Simulation summary

Formula & System & Theory & Direction-averaged hole mass m$_{h}$ (harmonic mean) [m_e] \\
\hline
Ca$_{3}$PCl$_{3}$ perovskite & cell parameters taken from Ca$_{3}$AsCl$_{3}$ & DFT (PBEsol) & 0.430 \\